Relaxed structures from a DFT study of In on Al's site near the interface of amorphous Al2O3 on amorphous InGa3Zn2O8

They can include metastable forms and reference structures, such as a clean host or a free molecule. Learned potentials proposed many of the starting structures, and made any amorphous part.

A periodic cell (Al51Ga30In11O158Zn20, charge -1, net moment 1 μB), relaxed in r2SCAN:
270
Lattice="11 0 0 0 11 0 0 0 25.3497" pbc="T T T"
Ga 8.361 3.917 0.228
O 7.866 9.379 0.207
O 0.28 9.903 0.268
In 2.5 3.901 0.445
Zn 7.579 0.339 0.723
Zn 3.603 0.671 0.69
O 5.597 7.191 0.713
Ga 9.58 9.088 0.92
Ga 5.531 5.232 0.962
Ga 3.433 7.344 0.999
O 3.674 5.471 1.149
O 8.946 5.474 1.145
O 5.778 3.191 1.205
O 1.509 7.728 1.185
In 10.983 6.189 1.257
O 8.97 2.826 1.602
O 2.984 2.281 1.672
Zn 10.912 2.855 1.702
O 3.287 10.081 1.709
O 0.347 0.974 1.763
Zn 1.429 9.709 1.899
O 8.977 10.555 2.118
O 6.264 0.348 2.17
O 0.799 4.447 2.302
O 9.856 7.798 2.316
Ga 6.027 2.091 2.618
O 5.997 5.506 2.794
Zn 8.291 6.395 2.765
O 3.92 7.807 2.777
O 7.246 7.996 3.079
Ga 10.27 0.368 3.173
Zn 8.705 3.656 3.291
Ga 5.613 7.284 3.337
Ga 3.838 9.84 3.438
Ga 2.814 2.001 3.456
In 7.278 10.011 3.47
O 0.369 9.822 3.595
O 0.931 6.704 3.835
O 4.636 2.53 3.861
O 7.272 2.451 3.932
Zn 4.768 4.569 3.908
Ga 10.696 8.063 3.957
O 2.85 0.324 4.111
Ga 1.257 4.796 4.065
O 9.992 1.885 4.254
O 8.716 5.238 4.299
Zn 2.774 7.124 4.317
O 5.407 9.741 4.38
O 1.741 2.936 4.57
O 3.092 5.205 4.663
O 8.687 10.685 4.896
O 2.94 8.897 5.031
Zn 1.594 10.333 5.129
Ga 8.299 1.521 5.207
O 5.154 7.204 5.161
Ga 5.474 2.437 5.567
O 5.891 4.249 5.615
O 10.025 7.989 5.635
O 0.505 4.695 5.807
Zn 10.692 2.901 5.86
Ga 4.613 8.835 5.971
O 6.637 1.112 6.08
In 7.807 4.984 6.211
Zn 4.797 5.84 6.411
O 8.741 2.861 6.497
In 2.429 3.859 6.528
Zn 10.738 6.318 6.585
O 4.029 2.422 6.731
In 9.122 9.574 6.689
O 0.538 10.281 6.689
O 4.528 10.431 6.982
O 7.082 9.143 7.179
O 0.944 2.451 7.428
Ga 6.31 10.797 7.383
O 9.184 5.744 7.498
O 1.326 7.041 7.464
O 6.314 5.994 7.645
Zn 1.505 0.583 7.733
O 3.637 5.078 7.751
O 4.206 8.026 7.778
Ga 0.844 8.732 7.774
O 8.82 0.239 8.079
Ga 4.428 1.914 8.448
In 8.033 2.215 8.488
O 10.112 8.869 8.51
O 6.114 1.165 8.683
Zn 2.876 6.691 8.69
Ga 3.853 9.769 8.664
In 6.185 7.808 8.761
O 3.133 0.724 8.876
Ga 5.451 4.817 8.947
O 2.022 9.508 8.903
O 7.13 3.994 9.103
Ga 0.372 2.728 9.198
Zn 8.782 5.121 9.257
O 9.659 3.229 9.536
O 5.497 9.688 9.594
O 0.23 0.862 9.71
O 4.499 3.285 9.669
O 1.599 3.958 9.828
Ga 9.571 10.906 9.789
Ga 9.499 7.888 9.93
O 4.875 6.288 9.967
O 7.773 7.305 10
Zn 1.896 0.049 10.342
O 10.056 6.221 10.41
Zn 6.318 0.21 10.528
O 8.205 1.007 10.564
O 2.131 6.916 10.61
Ga 3.076 3.364 10.818
O 9.71 9.444 11.036
In 0.755 5.407 11.215
O 3.019 9.824 11.278
O 2.45 1.758 11.5
In 9.176 2.613 11.641
Zn 7.806 6.265 11.718
Ga 4.432 6.38 11.758
Ga 2.226 8.313 11.834
O 5.322 0.922 12.032
O 3.502 4.699 12.045
O 10.981 3.598 12.101
O 8.133 4.413 12.12
O 6.085 6.975 12.374
Zn 3.651 0.171 12.505
O 10.298 1.109 12.784
Ga 1.075 1.573 12.773
O 0.682 8.386 12.938
Ga 9.871 9.076 12.869
O 3.5 7.501 12.97
O 8.563 7.706 13.157
O 0.624 5.721 13.335
Ga 6.174 1.712 13.403
O 1.974 0.081 13.503
O 8.021 2.083 13.649
O 5.895 3.509 13.591
Ga 6.745 8.249 13.556
Al 7.702 3.974 13.774
Zn 4.083 4.092 13.755
O 6.64 10.05 13.796
Al 0.159 4.112 13.876
O 1.393 2.826 14.026
Al 0.84 7.172 14.248
O 9.759 10.081 14.395
Ga 9.462 0.966 14.545
O 9.494 4.146 14.598
O 7.238 5.42 14.695
Al 3.799 7.53 14.806
O 4.208 5.7 14.984
O 5.791 7.623 15.101
O 3.413 9.331 15.105
O 5.557 1.314 15.162
Al 2.064 10.529 15.15
In 8.892 6.442 15.313
O 2.17 6.857 15.286
O 10.581 7.542 15.366
Al 6.551 10.816 15.361
O 3.323 3.441 15.532
Al 5.82 5.79 15.699
O 10.56 1.964 15.823
Al 1.539 2.554 15.805
O 0.863 4.34 15.838
Al 2.569 5.163 15.847
O 8.142 0.358 15.943
O 2.377 1.005 16.047
Al 9.992 9.139 15.966
O 8.312 8.41 16.057
O 0.708 9.828 16.079
Al 4.827 2.68 16.171
Al 9.812 3.559 16.397
O 5.79 9.798 16.547
O 5.806 4.127 16.553
Al 6.695 8.235 16.748
Al 4.124 9.363 16.754
O 8.125 2.856 16.96
O 9.028 5.131 16.983
O 4.116 7.647 17.02
O 6.734 6.397 17.178
Al 7.363 4.424 17.374
Al 8.059 1.205 17.497
O 2.659 5.317 17.599
O 4.404 1.945 17.679
O 2.978 10.223 17.658
O 1.64 2.6 17.766
Al 1.223 9.666 17.787
Al 2.781 1.052 17.921
Al 2.936 6.99 18.142
O 10.293 9.164 18.137
O 10.42 3.476 18.195
O 1.487 7.986 18.212
O 6.633 0.617 18.349
Al 1.285 4.36 18.341
O 9.472 0.844 18.5
O 6.955 8.549 18.488
O 1.016 0.257 18.6
Al 0.033 1.832 18.558
O 0.217 5.756 18.574
Al 9.553 5.083 18.922
Al 7.34 6.839 18.933
Al 10.837 7.466 18.934
O 7.577 4.798 19.099
O 9.087 6.885 19.085
Al 5.232 1.567 19.225
Al 6.476 10.066 19.402
Al 9.558 10.276 19.367
O 4.812 9.37 19.648
O 3.486 0.964 19.69
O 3.538 6.818 19.774
O 6.055 2.92 20.141
O 1.972 4.266 20.07
O 6.044 6.459 20.096
O 8.062 10.113 20.244
O 0.569 1.925 20.269
Al 1.096 0.179 20.492
Al 6.236 4.714 20.524
O 5.801 0.472 20.638
Al 4.995 7.849 20.635
O 2.2 9.76 20.592
O 9.876 4.718 20.656
O 0.282 7.522 20.659
Al 3.88 10.493 20.683
Al 3.029 5.515 20.822
O 10.545 10.356 20.789
Al 1.399 3.061 21.26
O 4.453 4.614 21.386
Al 6.659 1.829 21.494
Al 0.122 5.855 21.517
Al 1.818 8.168 21.529
O 6.342 8.613 21.602
O 1.88 6.264 21.926
O 3.682 8.21 21.885
Al 7.703 9.59 21.903
O 8.341 2.356 21.972
O 7.275 4.89 22.03
Al 8.967 4.232 22.136
O 1.113 0.42 22.288
O 2.773 2.472 22.267
O 0.484 3.997 22.4
O 4.006 10.943 22.492
Al 10.723 10.197 22.603
Al 4.216 3.418 22.675
O 9.852 6.055 22.746
O 9.191 9.071 22.723
O 7.193 0.117 22.858
O 5.707 2.48 22.85
O 0.909 8.841 23.034
Al 2.58 0.845 23.062
Al 6.654 5.772 23.446
O 5.079 6.392 23.415
Al 8.531 1.378 23.468
Al 4.29 7.913 23.486
Al 5.465 10.811 23.535
Al 9.321 7.485 23.551
O 10.031 0.492 23.877
O 9.318 3.784 23.939
O 7.651 7.121 24.042
Al 0.084 3.978 24.08
O 5.458 9.148 24.145
O 4.098 3.505 24.434
O 2.957 8.018 24.632
O 2.158 0.568 24.712
Al 5.755 2.609 24.775
O 6.689 4.588 24.828
Al 1.129 8.392 24.78
O 5.164 0.879 24.9
O 7.58 1.927 24.868
O 0.965 5.181 24.996
O 10.343 7.707 24.984
O 0.552 2.604 25.089
Al 6.65 8.203 25.074
Al 0.447 0.76 25.242

A periodic cell (Al51Ga30In11O158Zn20), relaxed in r2SCAN:
270
Lattice="11 0 0 0 11 0 0 0 25.3497" pbc="T T T"
Ga 8.355 3.904 0.231
O 7.855 9.374 0.225
O 0.272 9.903 0.277
In 2.502 3.901 0.434
Zn 7.551 0.328 0.712
Zn 3.599 0.677 0.684
O 5.607 7.196 0.752
Ga 9.574 9.087 0.924
Ga 5.531 5.235 0.961
Ga 3.42 7.338 1.004
O 5.778 3.19 1.21
O 3.673 5.468 1.16
O 8.934 5.461 1.167
In 10.967 6.187 1.248
O 1.498 7.724 1.195
O 8.965 2.821 1.618
O 2.978 2.289 1.677
Zn 10.91 2.865 1.694
O 3.28 10.101 1.726
O 0.347 0.984 1.76
Zn 1.429 9.704 1.895
O 8.968 10.55 2.135
O 6.26 0.347 2.182
O 0.772 4.459 2.323
O 9.85 7.794 2.326
Ga 6.025 2.091 2.62
O 5.993 5.501 2.803
Zn 8.288 6.399 2.777
O 3.907 7.815 2.781
O 7.245 7.989 3.125
Ga 10.274 0.373 3.154
Zn 8.676 3.676 3.28
Ga 5.602 7.282 3.321
Ga 3.831 9.853 3.449
Ga 2.808 2.004 3.455
In 7.271 10.007 3.473
O 0.363 9.826 3.594
O 7.263 2.449 3.947
O 4.633 2.533 3.865
Zn 4.757 4.568 3.901
O 0.931 6.712 3.876
Ga 10.694 8.069 3.959
O 2.847 0.337 4.13
Ga 1.249 4.805 4.075
O 9.997 1.853 4.274
O 8.71 5.235 4.317
Zn 2.779 7.128 4.328
O 5.399 9.759 4.395
O 1.736 2.937 4.577
O 3.089 5.199 4.673
O 8.65 10.676 4.925
O 2.926 8.909 5.04
Zn 1.579 10.344 5.124
Ga 8.301 1.517 5.209
O 5.122 7.213 5.154
Ga 5.483 2.444 5.56
O 5.892 4.255 5.62
O 10.022 7.997 5.638
O 0.509 4.687 5.825
Zn 10.704 2.889 5.853
Ga 4.595 8.844 5.973
O 6.644 1.134 6.111
In 7.801 4.978 6.225
Zn 4.79 5.846 6.402
O 8.755 2.853 6.5
In 2.434 3.85 6.521
Zn 10.733 6.318 6.578
O 4.042 2.43 6.733
In 9.117 9.575 6.695
O 0.515 10.29 6.677
O 4.521 10.436 6.99
O 7.083 9.154 7.201
O 0.956 2.437 7.433
O 1.328 7.047 7.446
Ga 6.298 10.799 7.385
O 9.182 5.744 7.495
O 6.301 6.011 7.639
O 3.629 5.081 7.742
Ga 0.839 8.734 7.75
Zn 1.5 0.558 7.756
O 4.194 8.037 7.791
O 8.841 0.24 8.09
Ga 4.438 1.922 8.449
In 8.037 2.205 8.48
O 10.113 8.852 8.491
O 6.118 1.164 8.692
Zn 2.868 6.692 8.682
Ga 3.846 9.78 8.676
In 6.173 7.814 8.769
O 3.143 0.741 8.885
Ga 5.447 4.825 8.934
O 2.002 9.559 8.86
O 7.128 3.993 9.043
Ga 0.374 2.733 9.195
Zn 8.781 5.12 9.256
O 9.658 3.225 9.527
O 5.495 9.695 9.598
O 0.233 0.871 9.712
O 4.503 3.297 9.663
O 1.599 3.961 9.819
Ga 9.576 10.922 9.801
Ga 9.497 7.889 9.916
O 4.874 6.287 9.966
O 7.773 7.306 9.987
Zn 1.907 0.078 10.354
O 10.055 6.222 10.394
Zn 6.314 0.217 10.534
O 8.206 1.015 10.562
O 2.105 6.928 10.58
Ga 3.078 3.37 10.813
O 9.715 9.451 11.014
In 0.752 5.411 11.211
O 3.021 9.819 11.247
O 2.45 1.766 11.491
In 9.182 2.619 11.646
Zn 7.817 6.283 11.724
Ga 4.447 6.376 11.763
Ga 2.225 8.31 11.818
O 5.316 0.926 12.027
O 3.5 4.706 12.036
O 10.982 3.606 12.094
O 8.132 4.42 12.093
O 6.091 6.99 12.362
Zn 3.66 0.147 12.507
O 10.304 1.105 12.764
Ga 1.081 1.573 12.774
O 0.679 8.389 12.914
Ga 9.873 9.086 12.858
O 3.499 7.504 12.95
O 8.563 7.727 13.124
O 0.625 5.728 13.318
Ga 6.172 1.724 13.395
O 1.979 0.074 13.486
O 8.023 2.091 13.623
O 5.897 3.522 13.559
Ga 6.749 8.261 13.554
Al 7.702 3.99 13.755
Zn 4.081 4.095 13.752
O 6.637 10.063 13.782
Al 0.165 4.122 13.88
O 1.402 2.832 14.012
Al 0.837 7.18 14.233
O 9.758 10.09 14.38
Ga 9.459 0.971 14.535
O 9.489 4.154 14.584
O 7.237 5.44 14.667
Al 3.799 7.537 14.797
O 4.208 5.708 14.969
O 5.556 1.326 15.149
O 5.788 7.633 15.088
O 3.415 9.338 15.088
Al 2.064 10.534 15.143
In 8.889 6.443 15.328
O 2.168 6.866 15.268
O 10.572 7.551 15.341
Al 6.548 10.825 15.352
O 3.324 3.449 15.524
Al 5.822 5.797 15.684
O 10.557 1.972 15.799
Al 1.542 2.562 15.797
O 0.862 4.35 15.807
Al 2.566 5.174 15.837
O 8.14 0.366 15.93
O 2.378 1.012 16.033
O 8.307 8.418 16.038
Al 9.989 9.147 15.958
O 0.706 9.832 16.067
Al 4.824 2.686 16.168
Al 9.802 3.557 16.39
O 5.81 4.132 16.532
O 5.788 9.805 16.535
Al 6.693 8.242 16.74
Al 4.123 9.368 16.742
O 8.12 2.856 16.953
O 9.023 5.128 16.977
O 4.111 7.651 17.006
O 6.736 6.403 17.164
Al 7.357 4.423 17.373
Al 8.057 1.205 17.491
O 2.653 5.323 17.588
O 2.975 10.228 17.644
O 4.403 1.952 17.674
O 1.637 2.607 17.754
Al 1.219 9.669 17.778
Al 2.779 1.056 17.915
Al 2.935 6.995 18.137
O 10.289 9.167 18.123
O 10.417 3.476 18.186
O 1.484 7.99 18.204
O 6.63 0.62 18.344
Al 1.288 4.363 18.346
O 9.47 0.843 18.493
O 6.952 8.555 18.478
O 1.017 0.26 18.594
Al 0.031 1.833 18.557
O 0.216 5.755 18.573
Al 9.551 5.084 18.92
Al 7.338 6.844 18.925
Al 10.837 7.468 18.928
O 7.573 4.802 19.094
O 9.086 6.887 19.073
Al 5.23 1.573 19.222
Al 6.475 10.072 19.393
Al 9.553 10.274 19.362
O 3.486 0.968 19.683
O 4.815 9.373 19.652
O 3.536 6.82 19.769
O 6.049 2.928 20.141
O 1.976 4.266 20.07
O 6.044 6.466 20.093
O 8.057 10.108 20.243
O 0.57 1.927 20.265
Al 1.094 0.179 20.488
Al 6.234 4.722 20.524
O 5.801 0.479 20.636
Al 4.993 7.852 20.636
O 2.204 9.763 20.595
O 9.87 4.723 20.654
O 0.278 7.527 20.654
Al 3.882 10.502 20.681
Al 3.027 5.52 20.822
O 10.543 10.355 20.783
Al 1.397 3.062 21.259
O 4.453 4.627 21.397
Al 6.655 1.838 21.492
Al 0.116 5.861 21.512
Al 1.816 8.169 21.527
O 6.334 8.609 21.621
O 1.873 6.265 21.924
O 3.678 8.197 21.889
Al 7.697 9.588 21.902
O 8.338 2.359 21.978
O 7.272 4.894 22.034
Al 8.966 4.235 22.138
O 1.106 0.421 22.287
O 2.771 2.473 22.268
O 0.476 3.994 22.399
O 4.005 10.944 22.494
Al 10.719 10.196 22.598
Al 4.214 3.42 22.674
O 9.853 6.057 22.749
O 9.187 9.073 22.725
O 7.191 0.112 22.866
O 5.705 2.481 22.855
O 0.904 8.84 23.037
Al 2.576 0.843 23.058
Al 8.526 1.372 23.468
Al 6.652 5.772 23.451
O 5.077 6.395 23.462
Al 9.316 7.486 23.549
Al 4.283 7.914 23.492
Al 5.462 10.807 23.537
O 10.029 0.492 23.882
O 9.315 3.793 23.948
Al 0.08 3.982 24.078
O 7.651 7.119 24.052
O 5.448 9.148 24.16
O 4.098 3.502 24.437
O 2.951 8.02 24.643
O 2.154 0.568 24.711
Al 5.755 2.609 24.774
O 6.687 4.585 24.835
Al 1.122 8.393 24.781
O 5.173 0.875 24.909
O 7.583 1.929 24.875
O 0.963 5.181 25.003
O 10.334 7.706 24.991
O 0.551 2.609 25.091
Al 6.642 8.197 25.078
Al 0.441 0.761 25.235

A periodic cell (Al51Ga30In11O158Zn20), relaxed in HSE06:
270
Lattice="11 0 0 0 11 0 0 0 25.3497" pbc="T T T"
Ga 8.367 3.936 0.222
O 7.86 9.361 0.22
O 0.272 9.899 0.271
In 2.525 3.897 0.404
Zn 7.526 0.303 0.696
Zn 3.588 0.683 0.675
O 5.607 7.194 0.709
Ga 5.537 5.241 0.945
Ga 9.577 9.082 0.92
Ga 3.436 7.334 0.978
O 3.681 5.466 1.118
O 8.943 5.489 1.148
O 5.785 3.185 1.199
In 10.971 6.19 1.232
O 1.508 7.715 1.171
O 8.977 2.859 1.601
O 0.334 0.992 1.732
O 2.965 2.305 1.672
Zn 10.925 2.88 1.655
O 3.275 10.122 1.743
Zn 1.432 9.691 1.881
O 8.971 10.537 2.139
O 6.276 0.351 2.195
O 0.737 4.482 2.337
O 9.868 7.797 2.322
Ga 6.041 2.097 2.614
O 3.922 7.816 2.748
O 5.981 5.515 2.782
Zn 8.297 6.409 2.772
Ga 10.279 0.384 3.127
O 7.242 7.997 3.106
Zn 8.678 3.669 3.282
Ga 5.604 7.292 3.316
Ga 2.821 2.019 3.455
Ga 3.84 9.879 3.454
In 7.28 10.004 3.471
O 0.366 9.84 3.584
O 7.273 2.444 3.943
O 4.647 2.542 3.855
Zn 4.768 4.578 3.903
O 0.936 6.732 3.89
Ga 10.699 8.084 3.958
O 2.861 0.358 4.138
Ga 1.251 4.822 4.073
O 9.995 1.829 4.281
O 8.684 5.235 4.311
Zn 2.793 7.135 4.287
O 5.409 9.742 4.382
O 1.751 2.955 4.571
O 3.092 5.208 4.658
O 2.942 8.916 5.009
O 8.613 10.667 4.951
O 5.119 7.207 5.142
Zn 1.586 10.337 5.11
Ga 8.296 1.509 5.212
Ga 5.475 2.451 5.559
O 5.897 4.257 5.619
O 10.018 8.022 5.631
O 0.512 4.693 5.814
Zn 10.693 2.903 5.861
Ga 4.595 8.835 5.958
O 6.631 1.147 6.111
In 7.797 4.968 6.213
Zn 4.793 5.853 6.415
O 8.748 2.843 6.502
In 2.432 3.857 6.506
Zn 10.733 6.332 6.572
O 4.042 2.444 6.733
In 9.106 9.572 6.707
O 0.56 10.293 6.691
O 4.526 10.424 6.976
O 7.088 9.166 7.229
O 0.956 2.468 7.445
Ga 6.292 10.805 7.373
O 9.176 5.725 7.469
O 1.307 7.065 7.467
O 3.606 5.082 7.729
O 6.297 6.004 7.653
Zn 1.486 0.59 7.765
O 4.204 8.03 7.773
Ga 0.842 8.754 7.778
O 8.855 0.248 8.101
Ga 4.435 1.922 8.443
In 8.041 2.201 8.491
O 10.106 8.853 8.489
O 6.115 1.159 8.689
Zn 2.85 6.685 8.681
Ga 3.851 9.77 8.653
In 6.166 7.812 8.774
O 3.145 0.732 8.866
Ga 5.453 4.824 8.949
O 2.025 9.528 8.899
O 7.127 3.982 9.041
Ga 0.376 2.739 9.211
Zn 8.787 5.117 9.236
O 9.658 3.218 9.535
O 4.484 3.299 9.65
O 5.479 9.688 9.597
O 0.249 0.87 9.701
Ga 9.585 10.937 9.811
O 1.589 3.958 9.863
Ga 9.483 7.898 9.916
O 4.877 6.283 9.974
O 7.766 7.303 9.984
Zn 1.94 0.078 10.356
O 10.052 6.233 10.383
Zn 6.301 0.22 10.537
O 8.216 1.025 10.568
O 2.108 6.902 10.61
Ga 3.078 3.368 10.83
O 9.712 9.455 11.013
In 0.723 5.414 11.224
O 3.005 9.811 11.296
O 2.449 1.762 11.507
In 9.182 2.624 11.662
Zn 7.805 6.287 11.74
Ga 4.444 6.37 11.771
Ga 2.227 8.291 11.837
O 3.547 4.684 12.047
O 5.332 0.916 12.058
O 10.958 3.624 12.109
O 8.125 4.415 12.112
O 6.08 6.993 12.377
Zn 3.678 0.117 12.541
O 10.319 1.12 12.777
Ga 1.1 1.554 12.808
O 0.67 8.37 12.917
Ga 9.87 9.072 12.857
O 3.495 7.484 12.972
O 8.548 7.741 13.117
O 0.633 5.716 13.328
Ga 6.189 1.713 13.424
O 1.997 0.076 13.531
O 8.036 2.084 13.634
O 5.918 3.507 13.603
Ga 6.743 8.255 13.572
Al 7.713 3.987 13.776
Zn 4.109 4.099 13.773
O 6.624 10.052 13.813
Al 0.158 4.115 13.889
O 1.397 2.835 14.025
Al 0.838 7.166 14.237
O 9.756 10.089 14.372
Ga 9.463 0.971 14.54
O 9.491 4.151 14.606
O 7.251 5.44 14.689
Al 3.795 7.522 14.825
O 4.212 5.702 14.997
O 5.795 7.621 15.109
O 3.417 9.324 15.108
O 5.563 1.315 15.17
Al 2.073 10.525 15.182
O 2.162 6.847 15.279
O 10.558 7.544 15.324
In 8.886 6.434 15.379
Al 6.548 10.813 15.379
O 3.33 3.442 15.535
Al 5.829 5.791 15.703
O 10.556 1.968 15.806
Al 1.539 2.562 15.809
O 0.865 4.34 15.829
O 8.143 0.358 15.94
Al 2.568 5.16 15.852
Al 9.989 9.143 15.933
O 2.372 1.013 16.052
O 8.315 8.411 16.058
O 0.696 9.822 16.078
Al 4.828 2.679 16.184
Al 9.806 3.543 16.404
O 5.816 4.125 16.549
O 5.788 9.788 16.557
Al 6.698 8.232 16.758
Al 4.124 9.35 16.761
O 8.127 2.845 16.97
O 9.026 5.113 16.997
O 4.102 7.634 17.009
O 6.746 6.394 17.177
Al 7.362 4.407 17.388
Al 8.062 1.193 17.502
O 2.648 5.312 17.6
O 2.959 10.217 17.631
O 4.405 1.94 17.685
O 1.637 2.599 17.767
Al 1.205 9.656 17.791
Al 2.779 1.047 17.923
Al 2.928 6.983 18.142
O 10.424 3.47 18.197
O 1.484 7.979 18.216
O 10.302 9.155 18.152
Al 1.282 4.355 18.348
O 6.638 0.606 18.355
O 9.482 0.839 18.493
O 6.95 8.534 18.497
O 1.018 0.252 18.603
Al 0.04 1.828 18.563
O 0.215 5.748 18.584
Al 9.554 5.077 18.931
Al 7.341 6.827 18.94
Al 10.836 7.46 18.943
O 7.572 4.792 19.105
O 9.087 6.873 19.082
Al 5.236 1.55 19.227
Al 6.477 10.052 19.418
Al 9.569 10.277 19.365
O 4.803 9.368 19.63
O 3.491 0.947 19.684
O 3.546 6.808 19.767
O 6.052 2.91 20.147
O 1.978 4.265 20.072
O 6.047 6.451 20.106
O 8.074 10.115 20.236
O 0.581 1.921 20.27
Al 1.098 0.174 20.491
Al 6.234 4.706 20.529
O 5.807 0.463 20.64
Al 4.995 7.847 20.618
O 2.197 9.754 20.596
O 9.873 4.713 20.663
O 0.28 7.512 20.665
Al 3.875 10.478 20.678
Al 3.034 5.513 20.822
O 10.547 10.357 20.79
Al 1.407 3.058 21.256
O 4.455 4.609 21.395
Al 6.666 1.822 21.49
Al 0.128 5.845 21.515
Al 1.815 8.16 21.525
O 6.34 8.639 21.565
O 1.885 6.265 21.92
O 3.684 8.206 21.873
Al 7.709 9.595 21.89
O 8.342 2.356 21.978
O 7.273 4.883 22.036
Al 8.964 4.23 22.138
O 1.109 0.414 22.286
O 2.775 2.463 22.266
O 0.497 4 22.393
O 4.004 10.94 22.486
Al 10.723 10.192 22.596
Al 4.226 3.395 22.662
O 9.191 9.07 22.718
O 9.866 6.047 22.752
O 7.201 0.114 22.854
O 5.71 2.455 22.852
O 0.904 8.835 23.033
Al 2.577 0.835 23.05
Al 6.655 5.774 23.441
O 5.09 6.411 23.427
Al 8.531 1.375 23.465
Al 9.329 7.484 23.537
Al 4.291 7.925 23.475
Al 5.469 10.818 23.514
O 10.031 0.489 23.873
O 9.322 3.785 23.941
O 7.658 7.121 24.023
Al 0.086 3.978 24.065
O 5.467 9.153 24.126
O 4.112 3.488 24.421
O 2.963 8.033 24.631
O 2.154 0.562 24.7
Al 5.766 2.592 24.77
O 6.695 4.596 24.832
Al 1.127 8.394 24.774
O 5.177 0.862 24.905
O 7.585 1.914 24.87
O 0.969 5.157 25.011
O 10.34 7.707 24.981
Al 6.649 8.194 25.049
O 0.562 2.602 25.066
Al 0.441 0.758 25.218
